Calculated properties

1. Ca2 Ge1 S3 (No. 15): SevenNet-l3i5 (machine-learned potential) formation energy -1.46 eV atom⁻¹
2. cubic ZrO2 (Fm-3m): DFT-r2SCAN formation energy -3.75 eV atom⁻¹ [experiment: ZrO2 (baddeleyite, P21/c): formation enthalpy -258.2 kcal/mol, or -3.732 eV/atom]
3. gold lead germanide Au₅PbGe (No. 123): DFT-HSE06 formation energy 0.06 eV atom⁻¹
4. intermetallic Ta₂Mo₃ (No. 12): MACE-MPA-0 (machine-learned potential) formation energy -0.11 eV atom⁻¹